* PbMgGa2O4(OH)4 (P-1): HSE06+D3 calculated bandgap 3.56 eV
* Zn2Ga4Se5S3 (P21): r2SCAN+rVV10 Eb (hydrogenic donor) 29.6 meV, hydrogenic donor radius 25.5 angstrom, static dielectric constant for point-charge screening 9.5